Calculated properties

formula & space group & case & method & remark & result \\
\hline
monoclinic HfO2 & P21/c & Ru on Hf's site, net spin 2 μB at charge 0 and 1 μB at charge -1 & hybrid DFT (HSE06) & such values missed their lab check & emission width at 0 K (electron capture at charge 0) 0.53 eV \\
4H-SiC & - & missing Si atom, Si(h) site, total magnetization 2 μ_B (q = 0) and 3 μ_B (q = -1), metastable structure at q = 0 & DFT (r2SCAN) & may be a broken-symmetry spin state; such values missed their lab check & emission width at 0 K (electron capture at charge 0) 0.31 eV; emission width at 0 K (hole capture at charge -1) 0.31 eV \\
monoclinic ZrO2 & P21/c, No. 14 & Rh atom occupying a Zr lattice site, μ_tot(q = -4) = 1 μB, μ_tot(q = -5) = 0 μB, q = -5 in a metastable atomic configuration & hybrid DFT (HSE06) & one charge is never the lowest (negative U); it has rearranged away from the named sites; a lower electronic state was found; one vibration describes it poorly; the host also self-traps holes; such values missed their lab check & emission width at 0 K (hole capture at charge -5) 0.40 eV \\
α-Al2O3 & - & Ir atom occupying an Al lattice site, net magnetization 2 μB (q = +2), 1 μB (q = +1) & HISS & such values missed their lab check & emission width at 0 K (electron capture at charge +2) 0.73 eV \\
InGaZnO4 & P2/m, No. 10 & Re atom occupying a Ga lattice site, no cation disorder, net spin moment per supercell 1 μB in charge state +3 and 2 μB in charge state +2 & DD-r2SCAN & such values missed their lab check & emission width at 0 K (electron capture at charge +3) 0.53 eV \\
Si-I & - & Pt on a lattice site, net magnetization 0 μB (q = +2), 1 μB (q = +1) & hybrid DFT (HSE06) & such values missed their lab check & emission width at 0 K (electron capture at charge +2) 0.11 eV \\
β-Si3N4 & P63/m, No. 176 & Hf atom occupying a Si lattice site, net magnetization 0 μB (q = 0), 1 μB (q = -1) & hybrid DFT (HSE06) & such values missed their lab check & emission width at 0 K (hole capture at charge -1) 0.58 eV \\
wurtzite GaN & - & Ag interstitial defect, net magnetization 1 μB (q = +2), 0 μB (q = +1) & DD-r2SCAN & such values missed their lab check & emission width at 0 K (electron capture at charge +2) 0.36 eV \\
zincblende Si0.5Ge0.5 & F-43m, No. 216 & Mn atom occupying a Si lattice site, alloy with ordered site occupancy, spin-only moment 4 μ_B at charge state -1, 5 μ_B at charge state -2 & hybrid DFT (HSE06) & such values missed their lab check & emission width at 0 K (electron capture at charge -1) 0.09 eV \\
alpha-quartz SiO2 & P3221, No. 154 & Os atom occupying a Si lattice site, μ_tot(q = -1) = 3 μB, μ_tot(q = -2) = 2 μB, q = -2 in a metastable atomic configuration & hybrid DFT (HSE06) & such values missed their lab check & emission width at 0 K (hole capture at charge -2) 0.60 eV \\
zincblende InP & - & Ga atom occupying a P lattice site, μ_tot(q = +4) = 0 μB, μ_tot(q = +3) = 1 μB, q = +3 in a metastable atomic configuration & hybrid DFT (HSE06) & it has rearranged away from the named sites; one charge is never the lowest (negative U); such values missed their lab check & emission width at 0 K (electron capture at charge +4) 0.10 eV \\
cubic In2O3 & - & missing In atom, 6-fold O-coordinated In site, mean distance 2.19 Å, total magnetic moment 3 μB for q = +2 and 2 μB for q = +1 & hybrid DFT (HSE06) & the same atoms are lower as another defect; the spin is unsure; such values missed their lab check & emission width at 0 K (electron capture at charge +2) 0.47 eV \\